Computed values

| formula | space group | case | method | remark | result |
|---|---|---|---|---|---|
| ScHfN₂ | #166 | - | r²SCAN | without LO-TO splitting | highest-frequency Γ mode without LO–TO splitting 593 cm^-1 |
| Al₂Ga₂SiO₈ | #12 | - | r²SCAN+D3(BJ)-ATM | - | electron band mass 0.40 m_e |
| GeSiC2 | P-6m2 | - | rev-vdW-DF2 | without LO-TO splitting | highest-frequency Γ mode without LO–TO splitting 910 cm^-1 |
| KAlSe2 | R-3m | - | GGA-PBEsol | - | V/N 23.5 Å³/atom |
| FeCo₃Pd₂ | #10 | - | r²SCAN | - | lowest optical phonon frequency at Γ (imaginary shown as negative) 75.94 cm^-1 |
| CdSnPAs | #24 | ε_biax = -2% in the (100) plane | HSE | - | theoretical min. direct gap 0.765 eV; strain energy 5.960 meV per atom; direction-averaged in-plane stress σip (positive for tension) -1.742 GPa |
| Li₂Al | #12 | - | PET-OMAD-S (machine-learned potential) | without LO-TO splitting | highest-frequency Γ mode without LO–TO splitting 469 cm^-1 |
| Cs2AgPBr6 | Fm-3m | - | GGA-PBEsol | without LO-TO splitting | highest-frequency Γ mode without LO–TO splitting 220 cm^-1 |
| SrMgZn4 | P6/mmm | - | r²SCAN+SOC | - | average DOS within approximately ±0.2 eV of the Fermi level 0.351 states/eV per atom |
| Sr2MnSnO6 | I4/m | +2.4% biaxial strain in the (001) plane | WC | - | maximum site-projected spin moment 2.645 Bohr magnetons |
| Ti₂PdAl₈ | #123 | - | r²SCAN | - | ρ(300 K) 32.2 μΩ cm |
| MgScPtZn | #216 | - | GGA-PBEsol | without LO-TO splitting | highest-frequency Γ mode without LO–TO splitting 274 cm^-1 |